- SrPtZnGa [R3m]: r2SCAN Drude plasma frequency 5.11 eV, root-mean-square Fermi velocity 7.75 ×10⁵ m/s, interconnect figure of merit ρλ 15.8 ×10⁻¹⁶ Ω m², plasma frequency along the direction where it is lowest 2.64 eV, highest plasma frequency ω_p in any direction 5.97 eV, product of bulk resistivity and mean free path (ρ_0λ) along the optimal axis 12.0 ×10⁻¹⁶ Ω m²
- Ba2HgO2At2 [C2/m]: HSE06 theoretical bandgap energy 3.5 eV
- Pt2CuSn4 [R-3m]: r2SCAN intensity reflection coefficient at 450 nm 63 %, intensity reflection coefficient at 550 nm 55 %, intensity reflection coefficient at 633 nm 61 %, intensity reflection coefficient at 650 nm 63 %
- Ag3Cu3P2S8 [P1]: r2SCAN elastic constant C45 -0.9 GPa, elastic constant C46 -1.4 GPa, elastic constant C56 0.0 GPa
- Ca7As3N2 [Cmmm]: r2SCAN+rVV10 As 4s PDOS per atom integrated over occupied states 1.8, mean energy of the filled arsenic 4s states measured from the Fermi level -9.48 eV, As 4p PDOS per atom integrated over occupied states 4.7, mean energy of the filled arsenic 4p states measured from the Fermi level -1.38 eV, N 2p PDOS per atom integrated over occupied states 4.9, mean energy of the filled nitrogen 2p states measured from the Fermi level -1.39 eV
- WNi2Rh [Pnma]: r2SCAN ρλ along the worst axis 24.2 ×10⁻¹⁶ Ω m²
- K6GaP5 [Pmmn]: r2SCAN+rVV10 convex hull distance ΔE_hull 11 meV per atom, E_coh 2.74 eV atom⁻¹, density 2.22 g/cm^3
- Ba2MnHfTe5 [Cmc21]: r2SCAN+rVV10 average electron effective mass 0.45 mₑ
- NiCu6Ga [I4/mmm]: r2SCAN hyperbolic bandwidth 0.00 eV, average interband ε₂ between 800 and 2500 nm 27
- TlAcTe2 [R-3m]: r2SCAN+rVV10 average electron effective mass 0.57 mₑ
- Ca5Al2N4 [Cmce]: r2SCAN bulk modulus B 75 GPa
- EuCr2As2 [I4/mmm]: r2SCAN average atomic basin volume of europium from Bader analysis 20.3 Å^3, average atomic basin volume of chromium from Bader analysis 13.5 Å^3, average atomic basin volume of arsenic from Bader analysis 26.3 Å^3